Within r²SCAN+rVV10, C10H12Br4Cl2CuN2O (space group P-1) is found to have an other spins edge below the valence band top of 0.04 eV and an other spins edge above the conduction band bottom of 1.37 eV.

Within r²SCAN + SOC, InSb2O4Br (space group P4/mmm) is found to have a valence spin splitting of 0.00 meV, a valence spin splitting coefficient α of 0.00 eV Å, a conduction spin splitting of 0.00 meV and a conduction spin splitting coefficient α of 0.00 eV Å.